First-principles data

| Crystal | Functional | Remark | Reaction energy (each species adsorbed separately) [eV] |
|---|---|---|---|
| reaction MoH2(EtCp)2* → MoH2(cyclo[C(CHCH3)CHCHCHCH])(EtCp)* + H* on Mo(110) | RPBE//rev-vdW-DF2 | this method puts whole depositions too far uphill | -0.26 |
| surface reaction CHNC(CH3)NC(ads) + O(ads) → CNC(CH3)NC(ads) + OH(ads) on Ru(10-15) | RPBE//rev-vdW-DF2 | not checked against measurements | -0.21 |